We ran PBEsol on a neutral Cu-on-Ru antisite in RuNi6Cu (space group P4/mmm) (32-atom cell) and found that its density of states within about 0.4 eV of the Fermi level is 1.518 states/eV per atom, its spin polarisation near the Fermi level is -17.00 % and its largest spin moment on one atom is 0.413 μB.